Compound & Space group & System & Method & Remark & Result & experiment \\
\hline
Sc2Zr2O7 & C2/m & (110) surface, 5.3 Å film & HSE06 & - & surface energy γ 0.99 J/m² & - \\
trigonal ordered In0.625Ga0.375Te0.5Se0.5 & P3m1 & Se-site P (site 2 of 4), on 1 of 12 sublattice sites & rVV10 & - & calculated ε(lowest unoccupied) − ε(highest occupied) 0.000 eV & - \\
tetragonal HfTiCu & P4/nmm & - & LDA & - & density of states within about 0.2 eV of the Fermi energy 0.635 states/eV per atom & - \\
trigonal Pb2SnS2Se & P-3m1 & - & SevenNet-l3i5 (machine-learned potential) & - & V/N 27.3 A^3/atom & - \\
trigonal ordered Cd0.125Zn0.875O & P3m1 & neutral Zn vacancy (site 3 of 7), 48 atoms per supercell, pure elements as reference & r2SCAN+D4 & - & ΔEf 6.44 eV & - \\
orthorhombic ordered PdPtSi0.5Ge0.5 & Imma & - & SOGGA & - & density of states within about 0.4 eV of the Fermi energy 0.207 states/eV per atom; alloy formation enthalpy from the P4/nmm parent compounds PdPtGe and PdPtSi 4.103 meV/atom & - \\
trigonal SrLaZn2Si2 & P-3m1 & (11-20) surface plane, 8.4 Å thick & HSE06 & - & E_vac − EF 3.15 eV & - \\
monoclinic Fe5Rh & C2/m & (100) surface plane, 12.9 Å thick & HSE06 & - & total magnetic moment per atom 2.66 μB per atom & - \\
orthorhombic AuAg4Al & Cmmm & (010) surface plane, 6.3 Å thick & r2SCAN & doubtful: the k-mesh, or the interpolation on it, may be too coarse & E_vac − EF 4.38 eV & - \\
orthorhombic RuPt5 & Amm2 & - & SevenNet-0 (machine-learned potential) & - & heat of formation 0.03 eV/atom & - \\
tetragonal ordered Mg0.75Cd0.25Te & P-4m2 & Te-site Sb (next to 2 Cd and 2 Mg), on 1 of 16 sublattice sites & PBEsol & doubtful & total magnetic moment per cell 0.333 μB; max. atomic spin moment ms 0.099 μB & - \\
PbGe3STe3 & Cm & - & HSE06 & - & calculated Eg 0.69 eV & - \\
trigonal TiMo2Se6 & P3m1 & neutral Se vacancy (site 3 of 6), 36-atom supercell & HSE06 & - & density of states within about 0.4 eV of the Fermi energy 0.130 states/eV per atom & - \\
HfCu2In & Fm-3m & - & r2SCAN+SOC & - & density of states within about 0.2 eV of the Fermi energy 0.306 states/eV per atom; Fermi-surface average of vF 7.677 10⁵ m/s & - \\
PdPS & Pbcn & sheet, 2 layers & HSE06+D3 & - & electron affinity χ 4.23 eV & - \\
hexagonal Pd6InBi2 & P-62m & (10-10) surface plane, 13.0 Å thick & r2SCAN & - & E_vac − EF 4.33 eV & - \\
cubic Ta6InSn & Pm-3 & - & optB88-vdW & - & density of states within about 0.4 eV of the Fermi energy 1.159 states/eV per atom & - \\
orthorhombic Y2Zr2BiSb & Cmcm & - & N12 & - & calculated Eg 0.00 eV & - \\
tetragonal Sr2RuRhGe2 & P-4m2 & neutral Ru vacancy, 24 atoms per supercell, pure elements as reference & PBEsol & - & ΔEf 1.11 eV & - \\
monoclinic Zr8C3N2 & C2/m & (110) surface plane, 16.7 Å thick & HISS & - & density of states within about 0.2 eV of the Fermi energy 0.413 states/eV per atom & - \\
rhombohedral Co3CuS8 & R-3 & S-site Te (next to 3 Co and 1 S), on 1 of 16 sublattice sites & AM05 & - & density of states within about 0.4 eV of the Fermi energy 0.570 states/eV per atom & - \\
cubic MgHfPd2 & Fm-3m & Hf-site Ti, on 1 of 8 sublattice sites & r2SCAN & - & unit-cell edge length a 6.454 Å; average distance from the dopant site to its 8 nearest neighbors 2.749 Å; change in average atomic volume -0.962 % & - \\
rhombohedral Sb6TeO12 & R-3 & - & rev-vdW-DF2 & doubtful & average electron effective mass 2.11 m₀ & - \\
orthorhombic GeSe & - & - & DD-RSH-CAM & - & calculated largest spacing between adjacent energy levels near the Fermi level 1.425 eV; calculated ε(lowest unoccupied) − ε(highest occupied) 1.425 eV & band gap = 1.16 eV (orthorhombic) \\